First-principles data

| Crystal | Case | Method | Remark | Result |
|---|---|---|---|---|
| acid hydrolysis of the Si–O bond in SiF3-OPO(OH)2 (a cluster model of phosphosilicate glass) by H3O⁺ in aqueous solution | explicit solvation by 3 further H2O, 1 mol dm⁻³ etchant, by an associative mechanism | r²SCAN-D4/SMD//B3LYP-D4 | this method missed its lab check; probably too high, as the hydronium must stay beside the bond | free energy of the pre-reaction complex with respect to the isolated reactants at 25 °C 3.9 kJ/mol; ΔG‡(TS1) vs. separated reactants (Si–O formation, 25 °C) 21.8 kJ/mol; Gibbs energy change from the separated reactants to the first intermediate (adduct) at 25 °C 5.5 kJ/mol; Gibbs free energy of the second intermediate (adduct) relative to the separated reactants at 25 °C -7.8 kJ/mol; Gibbs free energy change from the isolated reactants to the third transition state (coupled Si-O cleavage and H transfer) at 25 °C 19.4 kJ/mol; product-complex free energy at 25 °C, referenced to the free reactants 0.6 kJ/mol |
| β-Si3N4(10-10) surface with 4.5 NH2 groups and 4.5 NH groups per nm² | etch step (*N)3Si(NH2) + HF(g) + NH3(g) → (*N)3SiF + NH3(g) + NH3(g) (HF replacing NH2, with NH3 as the proton's relay), periodic slab with a lateral area of 1.32 nm² | rev-vdW-DF2//r²SCAN+rVV10 | r2SCAN+rVV10 missed its lab check on barriers | activation barrier (from an intermediate) 0.81 eV; ΔETS vs. isolated reactants -0.61 eV; reverse barrier height measured from the adsorbed product state 1.01 eV; overall energy barrier (largest increase from any state to a subsequent one, including desorption) 0.81 eV |
| O vacancy in a stack of amorphous HfO2 sandwiched between TaN(001) electrodes | 1.9 Å from the outermost atomic plane of the electrode at interface 2, coordinated by 2 Hf and 1 Ta, 8.0×10¹³ cm⁻² | LAK | one site in one model; the defect moves or rebonds away from this site; includes a wider rearrangement of the stack; another form of the defect shifts it differently; only its sign was checked against measurements | electron barrier shift (positive for an increase in effective work function) 0.23 eV |
| Br2 adsorbed at the bare (101) facet of anatase-phase TiO2 | 0.86 intact molecules per nm² | ωB97M-V//r²SCAN+rVV10 | not checked against measurements | adsorption energy, negative when adsorption is favourable -0.51 eV |
| amorphous In-Ga-Zn oxide (In:Ga:Zn = 1:1:2) | Ga atom (bonded to 4 O; 3.93 Å from the defect) at an O vacancy holding one H (charge -1; as H on metal; the missing O was bonded to 1 In and 2 Zn; nearest metals Zn at 1.9 Å, Zn at 2.3 Å, Zn at 2.9 Å, In at 2.9 Å and Zn at 3.3 Å) | LAK on r²SCAN geometries | such values missed their lab check; a learned potential made the glass; it may ionize in a larger cell; metals trap two of the electrons, and in HSE06 such forms are almost never as stable as charge +1; includes a lasting rearrangement of the glass | ⁷¹Ga QCC (C_Q) 17.7 MHz |
| wurtzite-type Al0.75Sc0.25N with magnesium substituted on 2.08% and zirconium on 2.08% of the cation sites | zero pressure, one Al34Sc12ZrMgN48 SQS | r²SCAN+rVV10 | - | Zr effective coordination number 4.0; mean Zr bond length 2.073 Å; N effective coordination number 3.8; mean N bond length 1.935 Å |
| intermediate species in Hf–O bond rupture via HF attack on Hf(OH)3-OHf(OH)3 (a molecular model of HfO2) in aqueous medium | 3 further explicit waters, etchant at 1 mol/L, a path on which the metal first binds the new group; at this point: with the bond whole and a new group other than water on the metal | B3LYP-D4/C-PCM | - | Hf–O_LG distance (LG: leaving group) 2.194 Å; d(Hf–F) of the new bond 2.024 Å; angle between the newly formed bond and the leaving-group bond 84 degrees |
| interstitial vanadium inside the layer in free-standing monolayer 2H-MoSe2 | - | rev-vdW-DF2 | not checked against measurements | binding energy of the free neutral atom to the sheet (positive if bound) 2.80 eV |